Calculated properties

Calculations on Te_Ge in α-GeSe (Pnma, #62) (1 in 16) with r2SCAN+rVV10 yield a ΔE_sub of 1.4 eV.
With MACE-MPA-0 (machine-learned potential), we obtain for Se_C in diamond (C) (1 in 54) a ΔE_sub of 9.5 eV.
With HSE06, we obtain for Fe_Mn in V₂MoMn (P4/mmm, #123) (1 in 8) a ΔE_sub of -0.5 eV.
Calculations on Pb substituting for In (site 4 of 8) in In4TeSe2S (Pm) (1 in 16) with HSE06+D3(BJ) yield a ΔE_sub of 1.5 eV.